First-principles data

Within GLLB-SC, Ga4Al2SbPAs4 in C2 (under biaxial strain of +2% in the (001) plane, other dimensions fixed) is found to have a theoretical direct band gap of 0.969 eV.
PbZrO3 (lead zirconium oxide) in P4mm was studied in GGA-PBEsol, where its theoretical direct band gap equals 2.600 eV.